{"compound": "tetragonal TlBa2CuO5", "space_group": "P4/mmm", "method": "r2SCAN", "log moment slope with log volume": 5.92, "hydrostatic bulk modulus [GPa]": 99.5}
{"compound": "monoclinic Fe3Rh4Ir2", "space_group": "C2/m", "method": "r2SCAN", "computed band gap [eV]": 0.0}
{"compound": "orthorhombic Cs2AgCdCl5", "space_group": "Cmc21", "method": "r2SCAN+rVV10 shifted to the HSE06 gap", "onset of direct absorption at 1 per μm [eV]": 4.37, "computed onset above band gap [eV]": 0.47, "onset of direct absorption at 10 per μm [eV]": 6.01, "direct absorption at 589 nm [per μm]": 0.00, "efficiency of an ideal solar cell 0.5 μm thick by direct absorption [%]": 0.0}
{"compound": "ScMg2Co", "space_group": "P4mm", "method": "r2SCAN", "plasma frequency [eV]": 4.16, "rms Fermi velocity [×10⁵ m/s]": 5.52, "resistivity times mean free path [×10⁻¹⁶ Ω m²]": 17.5, "lowest plasma frequency [eV]": 3.77, "highest plasma frequency [eV]": 4.34, "resistivity times mean free path along best axis [×10⁻¹⁶ Ω m²]": 15.9}